Simulation summary

r2SCAN gives the point defect Br_{S} (site 1 of 2) in monoclinic Sn4AsSeS2 (space group P2/m) (1 of 8 replaced) a mean distance from the doped site to its 6 nearest neighbours of 3.085 Å.
HSE03 gives the (110) facet of tetragonal NbZr2HfN4 (space group P4/mmm) (d_slab = 11.2 Å) a computed band gap of 0.0 eV.
HSE06 gives the (10-10) surface of TaMoAs2 (space group P-3m1) (11.5 Å film) a computed band gap of 0.0 eV.
r2SCAN predicts that the point defect Ti_{Ga} in tetragonal GaMnGe (space group P4/nmm) (1 of 8 replaced) (remark: doubtful) has a lattice constant a of 4.056 Å, a lattice constant c of 5.855 Å, a mean distance from the doped site to its 9 nearest neighbours of 2.708 Å and a change in volume per atom of 0.728 %.
B3PW91 predicts that tetragonal Ca2PbBaTe4 (space group P4/mmm) (remark: doubtful: it includes the strain energy of another functional's geometry) has an energy of mixing from BaCaTe2 and PbCaTe2 in the P4/mmm structure of 18.17 meV/atom.
HSE06 predicts that the point defect Ge_{Se} in chalcopyrite AlAgSe2 (space group I-42d) (1 of 16 replaced) has a lattice constant c of 11.02 Å, a mean distance from the doped site to its 4 nearest neighbours of 2.506 Å and a change in volume per atom of -0.247 %.
HSE06 predicts that the point defect V_{Cr}^{×} in a sheet of PdCr2Te6 (vs. pure elements, 36 atoms/cell) (remark: doubtful: it includes the strain energy of another functional's geometry) has a formation energy of 2.6 eV.
HSE06 predicts that rhombohedral Nb3N2 (space group R-3c) has a density of states within about 0.2 eV of the Fermi level of 0.402 states/eV per atom.